1. Hf$_{2}$O (#58), Cl substitutional on O, 1/8 substitution: mTASK density of states N(E) averaged over approximately E$_{F}$ ± 0.4 eV 0.273 states/eV per atom